We ran scalar-relativistic LDA on a pair of neutral C and La atoms in vacuum (lowest electronic state found, head-on collision, by centre-of-mass energy) (remark: not checked against measurements) and found that its distance of closest approach (at 1 eV) is 1.392 Å, its distance of closest approach (at 3 eV) is 1.351 Å, its distance of closest approach (at 10 eV) is 1.252 Å, its distance of closest approach (at 30 eV) is 1.099 Å, its distance of closest approach (at 100 eV) is 0.875 Å and its distance of closest approach (at 300 eV) is 0.648 Å.
We ran r2SCAN+rVV10 on the etch step *WF + *F → WF2(g) (the W is an adatom, and takes F from the terrace) on W(110) with 3.5 F/nm² on the terrace (1.13 nm² cell) (remark: not checked against measurements; its electronic state is in doubt) and found that its reaction energy (to the separated products) is 6.36 eV, its desorption energy of the gaseous product is 6.55 eV and its desorption energy of the gaseous product (from its lowest adsorbed form found) is 6.61 eV.
We ran transition-state theory on optB88-vdW//r2SCAN+rVV10 on the reaction HfCp(NMe2)3 → C11H22HfN3* + H* (by C-H scission; HfCp(NMe2)3 = (cyclopentadienyl)tris(dimethylamido)hafnium) at a full inhibitor layer of ethanol (bound by EtOH → C2H5O* + ½ H2; 5.7 per nm²) on bare (0001) face of ruthenium (1.57 nm² cell, gas at 10 Pa) (remark: not checked against measurements; a product has no bond to the surface, and might desorb; an unconfirmed saddle; assumes that the H is carried off; the inhibitors move aside, over an unknown barrier; with estimated vibrations) and found that its log10 of the net rate per site in s⁻¹, ignoring competing reactions (150 °C) is -16.8, its log10 of the net rate per site in s⁻¹, ignoring competing reactions (250 °C) is -14.9 and its log10 of the net rate per site in s⁻¹, ignoring competing reactions (350 °C) is -13.6.
We ran PBEsol + transition-state theory with r2SCAN vibrations on Hf on Al's site paired with one Al vacancy in HfAl (Cmcm) (remark: the same calculation in r2SCAN missed its lab check on diffusion in compounds; a lower path may exist) and found that its log10 of the defect's own diffusion coefficient in cm²/s at 300 °C (along b) is -20.1.
We ran HSE06 on r2SCAN geometries on an O atom (bonded to 2 Ga and 1 Zn; 3.71 Å from the defect) at interstitial H (charge +1; as a hydroxyl; nearest metals Ga at 2.5 Å, Zn at 2.5 Å, Zn at 2.9 Å, In at 3.1 Å and In at 3.4 Å) in InGaZnO4 in a low-density amorphous state at 5.24 g/cm³ (remark: such values missed their lab check; a learned potential made the glass) and found that its quadrupole coupling C_Q of ¹⁷O is 3.91 MHz.
When SiH2I2 on an otherwise clean Cu(111) surface (coverage 1.14 per nm², intact) is calculated with r2SCAN+rVV10 (remark: partly dissociated, with a bond stretched by over 18%; at best metastable, as a reacted form is lower in r2SCAN+rVV10), the shortest bond from adsorbate I to surface Cu is 2.64 Å, the shortest bond from adsorbate Si to surface Cu is 2.37 Å, the largest change in I-Si bond length on adsorption is 0.538 Å and the largest change in Si-H bond length on adsorption is 0.011 Å.
When the band of the antisymmetric deformation of CH3 bonded to Ge (2 modes per cell) at the reacting site after the step SiH3CH3(g) → SiH3* + CH3* (at the two atoms of one dimer (bare Ge and bare Ge)) on otherwise H-terminated Si(001)-2×1 (2.4 nm² cell) is calculated with GGA-PBEsol (remark: not checked against measurements; the product may have lower forms), the infrared intensity (per cell, field normal to the surface) is 0.7 km/mol.
When gaseous Mo(O2CH)2 (name: bis(formato)molybdenum) is calculated with r2SCAN-D4//ωB97X-D3(BJ) (remark: not checked against measurements; a ground state's spin is unsure), the adiabatic electron affinity (the anion is rearranged) is 0.74 eV and the anion vertical detachment energy (the anion is rearranged) is 2.89 eV.
When tetrakis(tert-butoxo)hafnium adsorbed on a full inhibitor layer of butanethiol (bound by BuSH + OH* → C4H9S* + H2O; 3.3 per nm²), less one molecule per cell, on a-HfO2 slab with 6.7 surface OH per nm² (1.19 nm² cell) is calculated with r2SCAN+rVV10 (remark: crowded by its periodic images; one patch of a glass that a learned potential made), the shortest distance from the molecule's H to an inhibitor's H is 2.09 Å, the height of the precursor's Hf above the undisturbed layer's top heavy atom is 2.3 Å and the net Bader charge of the adsorbed molecule is 0.01 e.
When the etch step (*O)2(*S)SiF + HF(g) + HF(g) → (*O)2SiF2 + *SH + HF(g) (HF breaking the Si-S back bond, with a second HF as the proton's relay; S in place of one of the site's O neighbours) on hydroxylated (101) face of α-cristobalite (SiO2) bearing 4.9 Q³ silanols per nm² (1.63 nm² cell) is calculated with r2SCAN+rVV10, the highest occupied level of the slab (after the step, with any gaseous product gone, relative to vacuum) is -6.81 eV, the lowest unoccupied level of the slab (after the step, with any gaseous product gone, relative to vacuum) is -1.51 eV and the change in the cell's outward dipole (after the step, with any gaseous product gone, from the surface before the step) is 0.10 e Å.
When gaseous SiH3Cl (name: chlorosilane) is calculated with B2GP-PLYP-D3(BJ)//ωB97X-D3(BJ), the vertical ionization energy is 11.67 eV and the adiabatic ionization energy is 11.20 eV.
We ran transition-state theory on rev-vdW-DF2//r2SCAN+rVV10 on the reaction [C4H9O3P]* + Ru(tmm)(CO)3 → [C4H9O3P]Ru(tmm)(CO)2* + CO (Ru(tmm)(CO)3 = tricarbonyl(trimethylenemethane)ruthenium) at a full inhibitor layer of butylphosphonic acid (bound by BuPO3H2 → PC4H10O3* + H*; 3.8 per nm²) on bare C54-phase TiSi2(001) (1.57 nm² cell, gas at 10 Pa) (remark: not checked against measurements; the slab has a lower form; with estimated vibrations) and found that its log10 of the net rate per site in s⁻¹, ignoring competing reactions (150 °C) is -21.8, its log10 of the net rate per site in s⁻¹, ignoring competing reactions (250 °C) is -18.1 and its log10 of the net rate per site in s⁻¹, ignoring competing reactions (350 °C) is -15.5.
We ran PBEsol on HSE06 geometries on a F dopant on an O site in hexagonal La2O3 (charge 0, spin 1/2, on the O site with 6 La at a mean 2.73 Å, about C3v symmetry, nucleus: La with 7 O at 2.31 to 2.76 Å, 3.97 Å from the atom with the most spin, mean of 3 alike) (remark: hardly checked against measurements for such a metal; this charge is never the stable one; the defect's images may have set the spin's place; the orbital term is left out, and may be large; the isotropic part lacks core polarization) and found that its isotropic ¹³⁹La hyperfine coupling a is 13.2 MHz and its axial ¹³⁹La hyperfine coupling b (A∥ = a + 2b) is 0.32 MHz.
We ran DLPNO-CCSD(T)/CBS//B3LYP-D4 plus ωB97M-V/SMD solvation on the aqueous cleavage of the Si-O bond of SiF2-O in the ring SiF2O(SiH2O) (a cluster model of strained SiO2) by F⁻ (3 further explicit waters, etchant at 1 mol/L, associative path) (remark: this method missed its lab check; rough, as its top isn't a saddle) and found that its Gibbs energy barrier at 25 °C (largest rise from the reactants or any minimum reached first) is 41.2 kJ/mol and its log10 of the Eyring rate per bond in s⁻¹ (25 °C, 1 mol/L of etchant) is 5.6.
When wz-Al0.75Sc0.25N with a cation-site Gd concentration of 16.7% (stress-free, one quasi-random Al28Sc12Gd8N48 cell) is calculated with HSE (remark: this method missed its lab check; 4f levels left out), the calculated band gap (counting any defect levels) is 4.05 eV.
We ran detailed balance with unit sticking on rev-vdW-DF2 on NHCHCHNH(ads) on NiAl(110) with Al/Ni termination (remark: this method missed its lab check on binding energies) and found that its log10 of the desorption rate constant in s⁻¹ (200 °C) is -4.5, its log10 of the desorption rate constant in s⁻¹ (300 °C) is -0.4 and its log10 of the desorption rate constant in s⁻¹ (400 °C) is 2.4.
We ran r2SCAN+rVV10 on the reaction Na-O + H2O → Na-OH + H-O of one molecule with one Na-O bond in Na2Si2O5 (amorphous) (at one 2.2 Å bond picked as typical, with the attacked Na bonded to 6 O, and the leaving O to 1 Si and 3 Na at angles of 93°, 103° and 124° to the bond, with the molecule beside it, before it reacts) (remark: a learned potential made the glass; other bonds change too) and found that its distance from the attacked Na to the leaving O is 2.19 Å, its distance from the attacked Na to the molecule's O is 3.86 Å, its distance from the molecule's O to the transferred H is 0.98 Å and its distance from the leaving O to the transferred H is 4.84 Å.
When one He atom in methylated silica glass (SiCOH) with three Si atoms per methyl group (simulation cell Si30C10O55H30) (at one cell's lowest site, centred 2.98 Å from the nearest atom of the undisturbed glass, closest contact He to O 2.99 Å) is calculated with PBE0-D3(BJ) on r2SCAN+rVV10 geometries (remark: not checked against measurements; the glass is a bond-switching model), the solution energy (from the free gas, negative if bound) is -0.05 eV.
When an Al atom (bonded to 3 C, and to O of the surface) of intact adsorbed AlMe3 on amorphous Al2O3 surface with OH at an areal density of 7.2 nm⁻² (coverage 0.90 per nm²) is calculated with HSE06 ΔSCF on r2SCAN+rVV10 geometries (remark: not checked against measurements; one small patch, and a learned potential made the glass; the surface is metastable, as it has a lower form; at best metastable, as a reacted form is lower; a bond of the surface opens), the core-level Al 2p3/2 binding-energy shift (relative to Al bonded to 3 C in gaseous AlMe3) is -2.38 eV.
When near-interfacial V_O defect with one F atom added, a-Al2O3 on a-SiO2 (1.2 Å into the amorphous Al2O3 from interface 1) is calculated with HSE (remark: one site in one model; shallow levels aren't counted), the stable charge across the gap of amorphous Al2O3 is 1 e.
When the gas-phase ion-pair formation e⁻ + BMe(NMe2) → B(NMe2)⁺ + CH3⁻ + e⁻ is calculated with r2SCAN-D4//ωB97X-D3(BJ) (remark: not checked against measurements), the thermochemical threshold energy at 0 K is 11.24 eV.
We ran r²SCAN on the Σ5 (210)[001] symmetric tilt grain boundary in fcc Ir (pulled along its normal at 0 K with the lateral lattice held, 30-site bicrystal 3.9 Å across at its narrowest with boundaries 13 Å apart, 450 eV cutoff) (remark: a rearranged structure's, as it gave way in part first, so it may depend much on the loading steps) and found that its mean lateral stress (at the highest normal stress, tension positive) is 15.8 GPa and its shear stress on the boundary plane (at the highest normal stress) is 0.0 GPa.
We ran rev-vdW-DF2 on NH3 adsorbed on Mo(110) precovered with 8.9 Cl per nm² (1.12 nm² cell) (remark: the layer rearranges into a higher form than its reference, and a lower one may exist) and found that its shortest bond from adsorbate N to surface Mo is 2.26 Å and its N-H bond length within the adsorbate is 1.03 Å.
We ran r2SCAN+rVV10 with PBEsol's Born charges and ε∞ on rutile-type TiO2 ((100) film strained 50% of the way to the lattice of WO2, space group Pnnm, the ideal rutile cell's axes, single domain at 0 K and fixed strain) (remark: this method missed its lab check; its symmetry isn't settled; undoped rutile TiO2 comes out much too soft) and found that its mean static permittivity is 228, its static permittivity normal to the film is 164, its static permittivity along a is 164, its static permittivity along b is 287 and its static permittivity along c is 233.
When the gas-phase reaction cyclo[CH2CH2CH2CHCH] → cyclo[CH2CHCH2CHCH] + H is calculated with optB88-vdW//PBE0-D3(BJ) (remark: not checked against measurements), the reaction enthalpy at 298 K is 392.6 kJ/mol.
When Y5Si3H (P63/mcm, no. 193) (r2SCAN structure) is calculated with r2SCAN + spin-orbit coupling + Boltzmann transport with a constant relaxation time (remark: the same calculation in r2SCAN missed its lab check on Hall coefficients for a constant mean free path; a lower, magnetic state may exist; the mean Hall coefficient's sign depends on the scattering that is assumed; so anisotropic that a polycrystal's value can lie far from the mean), the ordinary weak-field Hall coefficient at 295 K (negative if electron-like) (field along a) is -13.6 ×10⁻¹⁰ m³/C, the ordinary weak-field Hall coefficient at 295 K (negative if electron-like) (field along c) is 24.7 ×10⁻¹⁰ m³/C and the ordinary weak-field Hall coefficient at 295 K (negative if electron-like) (averaged over directions) is -0.861 ×10⁻¹⁰ m³/C.
We ran PBEsol ΔSCF on r2SCAN+rVV10 geometries on a C atom (bonded to 3 H and N; one of 3 alike) of intact adsorbed AlH3(NMe3) on pristine RuAl (110) facet (coverage 1.00 per nm²) (remark: not checked against measurements; partly dissociated, with a bond stretched by over 18%; the hole is probably overscreened in this small cell; a charge-transfer final state, so the main line may lie higher) and found that its core-level C 1s binding-energy shift (relative to C bonded to 3 H and N in gaseous AlH3(NMe3), after adding the adsorbate-free surface's work function) is -0.61 eV.
We ran r2SCAN + spin-orbit coupling on Fe3C-type Pt3Si (r2SCAN structure, axes c < a < b) and found that its ballistic conductance per area (across the (111) plane) is 0.198 ×10¹⁵ S/m².
We ran HSE on a regular Al-O bond near the interface of Al2O3 on GaN(0001) (1.6 Å into the amorphous Al2O3 from interface 1, the Ga face, (0001), of GaN against Al2O3, total charge 0, reaction: among the atoms of Al-O + HF, a step that breaks O-Al, Al-O and O-Al and forms Ga-O, O-Al, O-Al, O-Al, Al-O and Al-F) (remark: one path at one site in one model; a more direct path may be much lower; not checked against measurements) and found that its forward barrier is 0.98 eV and its reverse barrier is 1.24 eV.
We ran HSE06 on r2SCAN geometries on a Ga atom (bonded to 4 O; 3.05 Å from the defect) at an O vacancy (charge +2; the missing O was bonded to 1 In, 1 Ga and 2 Zn; nearest metals In at 2.3 Å, Zn at 2.4 Å, Zn at 2.5 Å, Ga at 3.1 Å and Zn at 3.2 Å) in amorphous phase of In-Ga-Zn-O with 4:1:1 cation stoichiometry (remark: such values missed their lab check; a learned potential made the glass; includes a lasting rearrangement of the glass) and found that its quadrupole coupling C_Q of ⁷¹Ga is 12.0 MHz.
We ran PBEsol + Boltzmann transport with a constant mean free path on cubic perovskite CsAuCl3 (r2SCAN structure) (remark: the same calculation in r2SCAN missed its lab check; without dispersion, so weakly bound layers or chains may lie too far apart) and found that its apparent carrier density from the size of the mean Hall coefficient at 295 K is 1.25 ×10²² cm⁻³ and its Hall mobility at 295 K per nm of mean free path is 1.64 cm²/(V s).
When an As dopant on a N site in GaN (charge +1, 1 unpaired electron, no free-carrier scattering, 1e20 defects/cm³) is calculated with HSE06 (partly with r2SCAN force constants) + T-matrix and Boltzmann transport (remark: the same calculation in r2SCAN missed its lab check on dopants that give free carriers; the defect's scattering is probably a little low; leaves out scattering by the defect's spin or reorientation; rough, as its electronic state depends on the k-points), the mean phonon-defect scattering rate (1 THz) is 0.67 ns⁻¹, the mean phonon-defect scattering rate (1.5 THz) is 4.3 ns⁻¹, the mean phonon-defect scattering rate (2 THz) is 20 ns⁻¹, the mean phonon-defect scattering rate (3 THz) is 190 ns⁻¹, the mean phonon-defect scattering rate (4 THz) is 130 ns⁻¹ and the mean phonon-defect scattering rate (6 THz) is 86 ns⁻¹.